When an O atom (bonded to 1 In, 1 Ga and 2 Zn; 3.32 Å from the defect) at an O vacancy holding one H (charge +1; as H on metal; the missing O was bonded to 1 In and 2 Ga; nearest metals Ga at 1.5 Å, Ga at 2.0 Å, In at 2.5 Å, In at 3.2 Å and Ga at 3.6 Å) in amorphous phase of InGaZnO<sub>4</sub> (3 K/ps quench) is calculated with r²SCAN (remark: not checked against measurements; a learned potential made the glass; includes a lasting rearrangement of the glass; without the cell's charged background, about 0.2 eV higher per unit of positive charge; with the core hole its sign may differ), the initial-state contribution to the O 1s binding energy shift from the average over O atoms in the defect-free film is 0.14 eV and the ΔE<sub>B</sub>(O 1s, initial state) with respect to the same site in the defect-free cell is 0.00 eV.